{"compound": "Cu2InNiF8", "space_group": "Cmmm", "method": "rev-vdW-DF2", "volume [A^3/atom]": 12.8}
{"compound": "Mg-Ru-Ga compound MgRuGa", "space_group": "Cmcm", "method": "r²SCAN", "volume [A^3/atom]": 15.6}
{"compound": "Mg-Ta-Cu compound MgTaCu₄", "space_group": "F-43m", "method": "GGA-PBEsol", "volume [A^3/atom]": 13.5}
{"compound": "Hf₃P₄ (hafnium phosphide)", "space_group": "C2/m", "method": "SOGGA11", "volume [A^3/atom]": 21.1}